DFT results

compound	symmetry	case	functional	result
Ba1 Ga1 N4 Th6	P4/mmm	-	r²SCAN	crystallographic density D_x 9.99 g/cm^3; ΔE vs. competing phases 157 meV atom⁻¹; cohesive energy E_c 6.07 eV atom⁻¹; density of states at the Fermi energy 0.46 per eV per atom
Mo1 N3 Y1	C2/c	(100) face	r²SCAN	surface energy γ 1.59 J m⁻²
post-perovskite CaPtO3	-	(010) face	r²SCAN+rVV10	surface energy γ 1.90 J m⁻²
Al1 Cs1 N5 Si2 Ta1	P3	-	r²SCAN+rVV10	crystallographic density D_x 4.24 g/cm^3; ΔE vs. competing phases 68 meV atom⁻¹; cohesive energy E_c 5.89 eV atom⁻¹; density of states at the Fermi energy 0.22 per eV per atom